Computed values

crystal & symmetry & case & theory & remark & result \\
\hline
copper & Fm-3m & Ag_Cu center & RPBE on r²SCAN geometries & not checked against measurements & solution energy (against bulk Ag) 0.46 eV \\
additional copper atom in the amorphous Ni60Nb40 matrix & - & seeded in the largest open-volume sites and relaxed, site-averaged & RPBE on r²SCAN geometries & not checked against measurements; a learned potential made the glass & solution energy (against bulk Cu) 0.61 eV \\
excess Pb atom dissolved in porous OSG (SiCOH) at two methyl groups per three Si & - & in charge state +2, EF = (E_VBM + E_CBM)/2, averaged over the most favourable site per cell & HSE06 on r²SCAN geometries & not checked against measurements; the glass is a bond-switching model & solution energy (against a free Pb atom) 0.24 eV \\
interstitial Al in a-Si:H with 10 at.% H & - & in charge state +1, EF = (E_VBM + E_CBM)/2, averaged over the most favourable site per cell & HSE06 on r²SCAN geometries & not checked against measurements; a learned potential made the glass; the glass settled further in some cells & solution energy (against a free Al atom) -3.45 eV \\